Calculated properties

When Cs2Np2VSe6 (space group C2/m) is calculated with r2SCAN+rVV10 shifted to the HSE06 gap, the long-wavelength refractive index is 2.48, the ion-clamped dielectric constant is 6.17, the n at 589 nm is 2.78, the birefringence Δn at long wavelengths is 0.429, the birefringence at 589 nm is 0.936 and the direct absorption onset at α = 1 μm⁻¹ is 1.47 eV.
When Rb2KPuBr6 (space group P21/c, #14) is calculated with r2SCAN+rVV10 shifted to the HSE06 gap, the long-wavelength refractive index is 1.64, the ion-clamped dielectric constant is 2.69, the n at 589 nm is 1.66, the birefringence Δn at long wavelengths is 0.009, the birefringence at 589 nm is 0.010 and the Abbe no. is 46.
We ran r2SCAN+rVV10 shifted to the HSE06 gap on Na3TbY2Te6 (space group C2/m) and found that its long-wavelength refractive index is 2.60, its ion-clamped dielectric constant is 6.76, its n at 589 nm is 2.92, its birefringence Δn at long wavelengths is 0.162, its birefringence at 589 nm is 0.290 and its direct absorption onset at α = 1 μm⁻¹ is 2.87 eV.
When Ra(PF6)2 (space group P1, #1) is calculated with r2SCAN+rVV10 shifted to the HSE06 gap, the long-wavelength refractive index is 1.41, the ion-clamped dielectric constant is 1.98, the n at 589 nm is 1.41, the birefringence Δn at long wavelengths is 0.004, the birefringence at 589 nm is 0.004 and the Abbe no. is 140.
We ran r2SCAN+rVV10 shifted to the HSE06 gap on RbPt2S3 (space group P-3m1, #164) and found that its long-wavelength refractive index is 2.70, its ion-clamped dielectric constant is 7.29, its n at 589 nm is 3.11, its birefringence Δn at long wavelengths is 0.592, its birefringence at 589 nm is 0.891 and its direct absorption onset at α = 1 μm⁻¹ is 2.32 eV.
We ran r2SCAN+U shifted to the HSE06 gap on In2USnBr8 (space group P-1, #2) and found that its long-wavelength refractive index is 2.05, its ion-clamped dielectric constant is 4.21, its n at 589 nm is 2.24, its birefringence Δn at long wavelengths is 0.153, its birefringence at 589 nm is 0.340 and its direct absorption onset at α = 1 μm⁻¹ is 2.09 eV.
We ran r2SCAN shifted to the HSE06 gap on AgInF4 (space group P21/c, #14) and found that its long-wavelength refractive index is 1.58, its ion-clamped dielectric constant is 2.50, its n at 589 nm is 1.60, its birefringence Δn at long wavelengths is 0.026, its birefringence at 589 nm is 0.028 and its direct absorption onset at α = 1 μm⁻¹ is 3.56 eV.
When LaAcO2Se (space group I4mm, #107) is calculated with r2SCAN shifted to the HSE06 gap, the long-wavelength refractive index is 2.28, the ion-clamped dielectric constant is 5.19, the n at 589 nm is 2.38, the birefringence Δn at long wavelengths is 0.085, the birefringence at 589 nm is 0.113 and the Abbe no. is 17.
We ran r2SCAN shifted to the HSE06 gap on Sr3RuN3 (space group Cmcm) and found that its long-wavelength refractive index is 2.94, its ion-clamped dielectric constant is 8.67, its n at 589 nm is 2.22, its birefringence Δn at long wavelengths is 0.453, its birefringence at 589 nm is 0.147 and its direct absorption onset at α = 1 μm⁻¹ is 1.04 eV.
When CsIrF6 (space group P-1) is calculated with r2SCAN shifted to the HSE06 gap, the long-wavelength refractive index is 1.64, the ion-clamped dielectric constant is 2.69, the n at 589 nm is 1.49, the birefringence Δn at long wavelengths is 0.022, the birefringence at 589 nm is 0.454 and the direct absorption onset at α = 1 μm⁻¹ is 2.00 eV.
When RbPF6 (space group R-3m) is calculated with r2SCAN shifted to the HSE06 gap, the long-wavelength refractive index is 1.37, the ion-clamped dielectric constant is 1.87, the n at 589 nm is 1.37, the birefringence Δn at long wavelengths is 0.001, the birefringence at 589 nm is 0.001 and the Abbe no. is 150.
We ran r2SCAN+rVV10 shifted to the HSE06 gap on C12H18N4Se2 (space group C2/c, #15) and found that its long-wavelength refractive index is 1.83, its ion-clamped dielectric constant is 3.34, its n at 589 nm is 1.88, its birefringence Δn at long wavelengths is 0.330, its birefringence at 589 nm is 0.384 and its Abbe no. is 21.